Computed values

* a-Si3N4 surface bearing 4.3 NH2 groups and 4.3 NH groups per nm², tetrakis(dimethylamido)titanium adsorbed on a full inhibitor layer of acetic acid (bound by AcOH + NH2* → C2H3O2* + NH3; 4.3 per nm²), surface cell area 1.16 nm²: HSE06-D3(BJ)//r²SCAN+rVV10 (remark: not checked against measurements; one patch of a glass that a learned potential made; the slab has a lower form) molecular adsorption energy, E(surface + molecule) − E(surface) − E(molecule) -0.84 eV
* amorphous SiO2 with 4.1 OH per nm², (cyclopentadienyl)tris(dimethylamido)hafnium adsorbed on a full inhibitor layer of trimethoxy(propyl)silane (bound by Si(nPr)(OMe)3 + H* → SiC5H13O2* + CH4O; 2.8 per nm²), less one molecule per cell,, 1.45 nm² cell: ωB97M-V//r²SCAN+rVV10 (remark: not checked against measurements; one patch of a glass that a learned potential made; the adsorbed precursor has a lower state, perhaps behind a barrier; the slab has a lower form) molecular adsorption energy, E(surface + molecule) − E(surface) − E(molecule) -1.05 eV
* hydroxylated m-ZrO2(-111) slab carrying 4.5 bridging OH per nm², MoOCl4 adsorbed, surface cell area 1.33 nm²: r²SCAN+rVV10 (remark: not checked against measurements; includes a rearrangement of the surface) molecular adsorption energy, E(surface + molecule) − E(surface) − E(molecule) -2.44 eV
* clean W(110), benzaldehyde adsorbed, surface cell area 1.13 nm²: r²SCAN+rVV10 molecular adsorption energy, E(surface + molecule) − E(surface) − E(molecule) -4.88 eV
* amorphous HfO2 surface bearing 6.7 OH groups per nm², (cyclopentadienyl)trimethoxohafnium adsorbed on a full inhibitor layer of bis(dimethylamino)dimethylsilane (bound by SiMe2(NMe2)2 + H* → SiC4H12N* + C2H7N; 1.7 per nm²), surface cell area 1.19 nm²: optB88-vdW//r²SCAN+rVV10 (remark: not checked against measurements; one patch of a glass that a learned potential made) molecular adsorption energy, E(surface + molecule) − E(surface) − E(molecule) -1.02 eV
* clean Co(0001), (cyclopentadienyl)tris(dimethylamido)hafnium adsorbed, surface cell area 0.84 nm²: RPBE//r²SCAN+rVV10 (remark: not checked against measurements; crowded by its periodic images) molecular adsorption energy, E(surface + molecule) − E(surface) − E(molecule) 1.88 eV
* TiN(111):F (one F in each N site of the next layer to grow), tricarbonyl(trimethylenemethane)ruthenium adsorbed, surface cell area 0.93 nm²: RPBE//r²SCAN+rVV10 (remark: not checked against measurements) molecular adsorption energy, E(surface + molecule) − E(surface) − E(molecule) 0.28 eV
* clean Ru(0001), HfCl4 adsorbed on a full inhibitor layer of acetic acid (bound by AcOH → C2H3O2* + ½ H2; 7.6 per nm²), less one molecule per cell,, surface cell area 1.57 nm²: r²SCAN+rVV10 (remark: not checked against measurements; the inhibitors move aside, over an unknown barrier) molecular adsorption energy, E(surface + molecule) − E(surface) − E(molecule) -1.32 eV